SevenNet-l3i5 (machine-learned potential) gives monoclinic Pd2PtCd2S8 (C2/m) (remark: without LO-TO splitting) a highest zone-center phonon of 342 cm-1. PET-OMat-S (machine-learned potential) gives orthorhombic TiIr2B4 (Immm) (remark: without LO-TO splitting) a highest zone-center phonon of 790 cm-1. MACE-MPA-0 (machine-learned potential) predicts that GaAl3P3Bi (R3m) (remark: without LO-TO splitting) has a highest zone-center phonon of 387 cm-1. rVV10 predicts that BaBiTe2F (C2/m) (remark: without LO-TO splitting) has a highest zone-center phonon of 252 cm-1.